Computed values

tetragonal YPdZnGe2 in No. 119, Sb_{Ge}, 1 in every 10 substituted by BEEF-vdW (remark: doubtful) => ΔE_sub 0.6 eV
hexagonal Nb2CN in No. 194 by HSE06 hybrid DFT => density of states within about 0.2 eV of the Fermi energy 0.304 states/eV per atom
monoclinic CdPd8Te6 in No. 8, two dopants in close proximity by HSE12s (remark: doubtful: it includes the strain energy of another functional's geometry) => E_int of the pair (< 0 for attraction) 0.288 eV
tetragonal PtNi2CuAl4 in No. 99, Cd_{Al} (next to 6 Al and 8 Ni), 1 in every 16 substituted by r2SCAN meta-GGA => lattice parameter a 2.977 angstrom, c-axis lattice parameter 11.64 angstrom, average distance from the dopant site to its 14 nearest neighbors 2.752 angstrom, per-atom volume change ΔV/V_0 1.566 %
monoclinic Sb3Te2Se2 in No. 12 by HISS => density of states within about 0.2 eV of the Fermi energy 0.333 states/eV per atom
Mo5RuAgAl in Pmm2 by r2SCAN meta-GGA => density of states within about 0.4 eV of the Fermi energy 0.587 states/eV per atom
monoclinic Y2ScGaN4 in No. 12, Y_{Sc}^×, 32-atom simulation cell, with respect to the elemental phases by DFT-LDA (remark: doubtful: it includes the strain energy of another functional's geometry) => energy of formation 0.3 eV
monoclinic Ti2ZrMoTe8 in No. 10 by r²SCAN+rVV10 (remark: not the ground state) => mean interlayer spacing ⟨d⟩ 6.653 angstrom
B19 VPt in Pmma, (001) surface, 4.7 Å film by r²SCAN+SOC => density of states within about 0.2 eV of the Fermi energy 1.253 states/eV per atom
orthorhombic FeCoSi(010) in No. 62, film 5.6 angstroms in thickness by DFT (PBEsol) => WF 5.0 eV
orthorhombic Co5PdHfGe4 in No. 38 by AM05 => density of states within about 0.4 eV of the Fermi energy 0.744 states/eV per atom
monoclinic CaIrO4(010) in No. 14, film 7.7 angstroms in thickness by DFT (PBEsol) => theoretical bandgap 0.0 eV
trigonal ScAlN2 in No. 156 by B3PW91 => theoretical widest band gap in the vicinity of the Fermi level 4.688 eV, theoretical electronic gap between occupied and empty levels 4.688 eV
Cr3Co, (001) film, about 8 Å thick ({110} on the underlying cubic axes) by DFT-LDA (remark: doubtful) => magnetic moment 0.4 μB per atom
rhombohedral BaRh2Sb(11-20) in No. 166, film 6.7 angstroms in thickness by v2-sregTM => WF 3.5 eV
tetragonal ScB4(100) in No. 127, film 13.8 angstroms in thickness by r2SCAN meta-GGA => surface energy 2.6 J m-2